Simulation summary

- La4Te3S (space group Cmmm): r²SCAN+rVV10 formation energy -1.97 eV/atom
- Ag$_{2}$ZrIn (space group P4mm, #99): DFT-r2SCAN bare intraband plasma frequency ħω_p 4.89 eV, lowest plasmon frequency 11.08 eV, solar absorptance α$_{s}$ (opaque) 44 %, visible light transmission (VLT) through a 10 nm film 30 %, bandwidth of hyperbolic dispersion 0.00 eV, avg. Im ε$_{inter}$ for λ from 800 to 2500 nm 26
- copper(II) triflate (space group P-1, #2): r²SCAN+rVV10 ⟨V$_{Bader}$⟩(Cu) 8.9 Å3, ⟨V$_{Bader}$⟩(C) 3.2 Å3, ⟨V$_{Bader}$⟩(S) 4.9 Å3, ⟨V$_{Bader}$⟩(O) 14.8 Å3, ⟨V$_{Bader}$⟩(F) 15.3 Å3
- V$_{5}$W$_{2}$Al (space group I4/mmm, #139): DFT-r2SCAN reflectance trough wavelength 550 nm, dip reflectance 52 %
- Ag2AuNpCl8 (space group P-1): r²SCAN+U ⟨V$_{Bader}$⟩(Ag) 22.2 Å3, ⟨V$_{Bader}$⟩(Au) 23.2 Å3, ⟨V$_{Bader}$⟩(Np) 18.4 Å3, ⟨V$_{Bader}$⟩(Cl) 30.2 Å3
- Ca$_{4}$Ir$_{8}$As$_{7}$ (space group P2$_{1}$/m, #11): DFT-r2SCAN L* (CIELAB colour) 74, CIE a* -1, b* value 3, CIELAB chroma C* 3
- gillespite-type CaCrSi$_{4}$O$_{10}$: r²SCAN+U magnetic moment 0.00 Bohr magnetons per atom
- TiSnS4 (space group P2/m): r²SCAN+rVV10 D(E$_{F}$) 0.059 per eV per atom
- L21 GdAg$_{2}$In: DFT-r2SCAN absorption cross section per unit volume of a small sphere in water from 400 to 700 nm 19 μm²/μm³, absorption cross section per unit volume of a small sphere in water from 700 to 1350 nm 5.6 μm²/μm³
- Rb$_{2}$LiYbF$_{6}$ (space group Fm-3m, #225): DFT-r2SCAN EFG V$_{zz}$ (Rb) -0.093 ×10²¹ V/m², EFG asymmetry parameter η at the Rb site 0.00, Rb quadrupolar coupling magnitude 0.300 MHz, frequency of the uppermost Rb NQR line 0.150 MHz, EFG V$_{zz}$ (Li) 0.00 ×10²¹ V/m², EFG V$_{zz}$ (F) 2.17 ×10²¹ V/m²
- W$_{2}$CoRh$_{5}$ (space group Amm2, #38): DFT-r2SCAN D(E$_{F}$) 0.48 per eV per atom
- Sr2Zn2AsP2 (space group C2/m): DFT-r2SCAN first-neighbor distance r(Zn–P) 2.43 angstrom, shortest As–As distance 2.48 angstrom, first-neighbor distance r(Sr–P) 3.03 angstrom
- Li$_{2}$MnF$_{5}$ (space group C2/c, #15): r²SCAN+U EFG V$_{zz}$ (Li) -0.058 ×10²¹ V/m², EFG asymmetry parameter η at the Li site 0.78, Li quadrupolar coupling magnitude 0.056 MHz, frequency of the uppermost Li NQR line 0.031 MHz, EFG V$_{zz}$ (Mn) -5.80 ×10²¹ V/m², EFG asymmetry parameter η at the Mn site 0.21
- RbMnCrF$_{6}$ (space group P312, #149): DFT-HSE06 calculated band-gap energy 5.04 eV
- Pu$_{2}$ICl$_{3}$ (space group C2/m, #12): r²SCAN+rVV10 formation energy -2.00 eV/atom
- Nb$_{3}$BrCl$_{7}$ (space group Cm, #8): DFT-HSE06 maximum absolute local magnetic moment on Nb (atomic-sphere integration) 0.19 μ_B